{"formula": "Ge6SiC", "sg": "P3m1, no. 156", "case": "-2.4% biaxial strain in the (0001) plane", "xc": "GFN1-xTB (tight binding)", "V/N [A^3/atom]": 20.5}
{"formula": "Cd3Cu3TeS3Se2", "sg": "Cm", "xc": "SevenNet-l3i5 (machine-learned potential)", "V/N [A^3/atom]": 24.0}